Simulation summary

Formula & Method & Shortest Ti–N bond length between adsorbate and surface [Å] & Minimum Ti-Ti bond length between adsorbate and surface [Å] & Shortest Br–Ti bond length between adsorbate and surface [Å] & Longest Ti–Br bond in the adsorbed species [Å] \\
\hline
TiBr₃ adsorbed on the N/Ti-terminated TiN(100) surface & rev-vdW-DF2 & 1.94 & 2.85 & 2.74 & 2.49 \\